Computed values

rev-vdW-DF2 run on isolated Au adatom on NH-terminated TiN(111) (1 ML NH on the sites of the next N layer) (remark: the same calculation in r2SCAN+rVV10 missed its lab check on barriers; an idealized termination) finished: adatom migration barrier for hopping in the most favourable direction = 0.022 eV
r2SCAN+rVV10 run on a single W adatom on Ru(0001) under 3% of biaxial compression (remark: not checked against measurements) finished: adatom migration barrier for hopping in the most favourable direction = 0.634 eV
HSE06//r2SCAN+rVV10 run on Rh_1 on clean MgO(100) (remark: the same calculation in r2SCAN+rVV10 missed its lab check on barriers) finished: adatom migration barrier for hopping in the most favourable direction = 0.130 eV
GGA-PBEsol run on single Rh adatom on the Rh_0.75Pd_0.25 surface alloy on Rh(111) (alloyed in the top layer only) (remark: not checked against measurements; functionals disagree on its spin; the added element's arrangement is assumed) finished: adatom migration barrier for hopping in the most favourable direction = 0.527 eV
rev-vdW-DF2 run on single N atom adsorbed on monolayer MoS2 (remark: the same calculation in r2SCAN+rVV10 missed its lab check on barriers; the adatom is metastable, as it's lower once it enters or rearranges the surface) finished: adatom migration barrier for hopping in the most favourable direction = 0.979 eV
RPBE run on a single Ir adatom on Ir(111) with Au in a quarter of its top layer (remark: not checked against measurements; the added element's arrangement is assumed) finished: adatom migration barrier for hopping in the most favourable direction = 1.363 eV, energy barrier for the exchange mechanism with a surface atom = 1.171 eV
GGA-PBEsol run on isolated Mo adatom on Ta(110) with 25% Bi in the top layer (remark: not checked against measurements; the adatom is metastable, as it's lower once it enters or rearranges the surface; it may sink or react before it hops; the adatom is partly embedded, or the surface buckles under it; the added element's arrangement is assumed) finished: adatom migration barrier for hopping in the most favourable direction = 1.038 eV
r2SCAN+rVV10 run on individual Cu adatom on Mo(110) at +1.5% (tensile) in-plane biaxial strain (remark: not checked against measurements) finished: adatom migration barrier for hopping in the most favourable direction = 0.274 eV
GGA-PBEsol run on single Cu adatom on the Cu_0.75Mn_0.25 surface alloy on Cu(111) (alloyed in the top layer only) (remark: not checked against measurements; the added element's arrangement is assumed) finished: adatom migration barrier for hopping in the most favourable direction = 0.253 eV
GGA-PBEsol run on one Ir atom adsorbed on Si(111) with each topmost Si atom capped by a single Cl (remark: the same calculation in r2SCAN+rVV10 missed its lab check on barriers; it lies within the top layers, so is no ordinary adatom; the saddle lies beneath the surface) finished: adatom migration barrier for hopping in the most favourable direction = 0.230 eV
RPBE run on isolated H adatom on Al(111) (remark: the same calculation in r2SCAN+rVV10 missed its lab check on barriers) finished: adatom migration barrier for hopping in the most favourable direction = 0.143 eV
r2SCAN+rVV10 run on a single Ru adatom on bare α-Al2O3(0001) (remark: this method missed its lab check on barriers; functionals disagree on its spin) finished: adatom migration barrier for hopping in the most favourable direction = 0.406 eV